Computed values

## ScInS2 [R-3m, rhombohedral], (11-20) surface plane, 7.4 Å thick layer
hybrid DFT (HSE06) results
surface energy: 0.57 J/m²

## Y2Pt2In [P4/mbm, tetragonal], (100) surface plane, 11.5 Å thick layer
WC results
remark: doubtful: it includes the strain energy of another functional's geometry
surface energy: 1.61 J/m²